r2SCAN+rVV10 gives trigonal HgGeS (P3m1, #156) (+2.4% biaxial (0001) strain at constant perpendicular cell length) a calculated E_gap of 0.9 eV.
r2SCAN meta-GGA gives Mg2Zn2SeTe3 (Cm) a density ρ of 4.534 g/cm^3, a mean nearest-neighbour distance of 2.602 Å, a cell parameter a of 14.52 Å, a b of 4.345 Å, a c-axis lattice parameter of 7.565 Å and a β (conventional cell) of 100.2 deg.
MACE-MPA-0+D3(BJ) (machine-learned potential) gives trigonal Al₂SeS (P3m1, #156) (remark: without LO-TO splitting) a highest-frequency Γ mode without LO–TO splitting of 425 cm⁻¹.
DFT (PBEsol) gives orthorhombic NbIrRhPt (Pmmm, #47) a bulk elastic modulus of 305 GPa.
r2SCAN meta-GGA gives tetragonal MnCuPt₈ (P4/m, #83) (remark: not the ground state) a heat of formation of -0.2 eV atom⁻¹.
HLE16 gives LiAg2BiCl6 (R3) (remark: doubtful) an average electron effective mass of 2.43 m_e.
r2SCAN meta-GGA predicts that InN (F-43m) has a cell parameter a of 4.999 Å, a density ρ of 6.848 g/cm^3, a mean nearest-neighbour distance of 2.165 Å and an average distance d_avg from In to the 4 nearest atoms of 2.165 Å. Experiment gives it a = 4.98 Å (cubic, 300 K) and a density of 6.97 g/cm³ (cubic, X-ray).
r2SCAN meta-GGA gives L12 TiNi₃ (Pm-3m, #221) a density of states N(E) averaged over approximately E_F ± 0.2 eV of 0.368 states/eV per atom and an avg. Fermi velocity v_F of 2.239 10⁵ m/s.
SCAN predicts that trigonal barium digermanide (BaGe₂) (P-3m1, #164) has a density of states N(E) averaged over approximately E_F ± 0.2 eV of 0.120 states/eV per atom.
r2SCAN+D3(BJ)-ATM predicts that SrCaO2 (I41/amd) (+3% uniaxial strain along [110]) has a minimum optical phonon frequency ω_min at the Γ point (imaginary modes negative) of 135.8 cm⁻¹, a ⟨ε_∞⟩ of 3.525 and a polarization-averaged long-wavelength refractive index of 1.878.
r2SCAN meta-GGA predicts that tetragonal SrAgZnSi₂ (I-4m2, #119) has a density of states N(E) averaged over approximately E_F ± 0.2 eV of 0.220 states/eV per atom, a directionally averaged bare plasma frequency of 4.789 eV, a Drude ħω_p (ab-plane component) of 4.956 eV, a ħω_p,c of 4.435 eV, a directionally averaged resistivity–mean free path product of 19.21 10⁻¹⁶ Ω m² and a bulk resistivity × MFP, basal plane of 18.62 10⁻¹⁶ Ω m².
DFT (PBEsol) gives orthorhombic AuInSb₂ (Pmm2, #25) a heat of formation of 0.1 eV atom⁻¹.
DFT-LDA predicts that tetragonal CaAlSb (I4/mmm, #139) has an atomic volume of 24 Å^3/atom.
MS0 gives triclinic TiAuCl₆ (P-1, #2) a density of states N(E) averaged over approximately E_F ± 0.2 eV of 0.146 states/eV per atom, an electron spin polarization in an energy window around E_F of 11.35 % and a highest spin moment of any atom of 0.364 Bohr magnetons.
PBEsol+DMFT predicts that orthorhombic Ru₂Ge (Immm, #71) has a largest long-lived d-shell local moment in the paramagnetic state of 0.167 Bohr magnetons, a largest instantaneous d-shell moment m_inst of 1.543 Bohr magnetons and an effective mass enhancement of 1.222.
r2SCAN meta-GGA gives tetragonal CaMgLi (I4mm, #107) a density of states N(E) averaged over approximately E_F ± 0.2 eV of 0.616 states/eV per atom, an avg. Fermi velocity v_F of 5.267 10⁵ m/s, a directionally averaged bare plasma frequency of 4.950 eV, a Drude ħω_p (ab-plane component) of 5.002 eV, a ħω_p,c of 4.844 eV and a directionally averaged resistivity–mean free path product of 13.30 10⁻¹⁶ Ω m².
PET-OMAD-S (machine-learned potential) predicts that orthorhombic CaCdCu₄O₆ (Pmm2, #25) (-1.5% (100) biaxial strain) has an atomic volume of 12 Å^3/atom.
HSE12s gives ReSi (P213) (remark: without LO-TO splitting) a highest-frequency Γ mode without LO–TO splitting of 458 cm⁻¹.
DFT (PBEsol) gives α-NaFeO2-type SrHfN₂ (R-3m, #166) (+1% (0001) biaxial strain) an atomic volume of 14 Å^3/atom.
MACE-MPA-0 (machine-learned potential) predicts that rhombohedral InGa₅B₂As₈ (R3m, #160) has an elastic stiffness constant C44 of 27.08 GPa, a Poisson's ratio ν_H in the Hill approximation of 0.301, a Vickers hardness predicted by an empirical model of 4.715 GPa, a polycrystalline longitudinal sound velocity of 4.641 km/s, a transverse wave speed c_T in a polycrystalline solid of 2.474 km/s and a θ_D from the mean sound velocity of 293.4 K.
r2SCAN meta-GGA gives tetragonal Mo₂Ru₃RhSi₂ (I4mm, #107) (remark: doubtful: the cell and its end members may not have kept one structure) a MoRu₂Si–MoRh₂Si mixing energy (P4/mmm endmembers as reference) of -18.74 meV atom⁻¹.
WC gives Cs2ZnF5 (P4/mmm) (-2% biaxial strain in the (001) plane) (remark: doubtful: the average over energy may be far from the value at the Fermi level itself, and can even change the other way) a density of states N(E) averaged over approximately E_F ± 0.2 eV of 0.852 states/eV per atom.
DFT (PBEsol) gives orthorhombic KAuSe (Cmcm, #63) a heat of formation of -0.7 eV atom⁻¹.
r2SCAN+SOC gives hexagonal Mg₄IrCuGe₂ (P-6m2, #187) an atomic volume of 17 Å^3/atom.